crystal & case & method & remark & ΔE$_{max}$ of the proposed path vs. separately adsorbed reactants [eV] \\
\hline
Ni(tmeda)Cl$_{2}$* + Al* → Ni(tmeda)Cl* + AlCl* over Ni(111) & tmeda: tetramethylethylenediamine & r2SCAN+rVV10//rev-vdW-DF2 & the same calculation in rev-vdW-DF2 missed its lab check; no saddle was found on the path; further bonds break past the saddle & 0.08 \\
the reaction NiHCl* + H* → NiCl* + H2* on Al-terminated NiAl(100) & - & RPBE//rev-vdW-DF2 & no saddle was found on the path; the top lies below the separated reactants or products & 0.98 \\
the reaction Mo(NH2)I2* + H* → Mo(NH2)I* + HI* on Mo/N-terminated β-Mo2N(001) & - & optB88-vdW//rev-vdW-DF2 & the same calculation in rev-vdW-DF2 missed its lab check; the program warned about an electronic state; no saddle, and the path may rise further & 1.89 \\
the reaction N2H4* + I* → NH2NH* + HI* on Hf/N-terminated HfN(100) & - & RPBE//rev-vdW-DF2 & freeing the products takes more than this barrier; a lower minimum lies just before the saddle; probably too high; no saddle, and the path may rise further; a reactant or product has no intact minimum & 1.76 \\
the reaction H2O* + F* → HF* + OH* on Rh(100) & - & optB88-vdW//rev-vdW-DF2 & the same calculation in rev-vdW-DF2 missed its lab check; a lower minimum lies just before the saddle; no saddle was found on the path; the top lies below the separated reactants or products & 0.16 \\